Calculated properties

crystal; space group; system; theory; remark; axial hyperfine parameter b of ⁹¹Zr (defined by A∥ = a + 2b) [MHz]
monoclinic ZrO2; P21/c; F on O's site next to interstitial F, charge +1, spin 1/2, on the O site with 3 Zr at a mean 2.09 Å, about C1 symmetry, nucleus: Zr with 6 O at 2.05 to 2.29 Å and 2 F at 2.25 to 2.30 Å, 2.29 Å from the atom with the most spin; HSE; the isotropic part lacks core polarization; 0.34
HfZrO4; Pc; Al on Zr's site next to Ta on Hf's site, polar orthorhombic phase, Hf and Zr in alternate (001) planes, charge +1, spin 1/2, about C1 symmetry, nucleus: Zr with 7 O at 2.04 to 2.48 Å, 2.48 Å from the atom with the most spin; r²SCAN on HSE06 geometries; "hardly checked against measurements for such a metal; a lower, rearranged state exists; the isotropic part lacks core polarization; in a test radical the isotropic part was over 25% off the all-electron value"; -0.34